Task: estimate the PBE+D3(BJ) result for Br(S) (next to 3 Zr) in TiZrS4 [P-3m1] (1 of 16 replaced).
Answer: energy of substitution -0.09 eV

Task: estimate the DFT-LDA result for Sn(Bi) (site 6 of 8) in Bi8TeSe3 [P3m1] (1 of 32 replaced) (remark: doubtful: it includes the strain energy of another functional's geometry).
Answer: energy of substitution 0.39 eV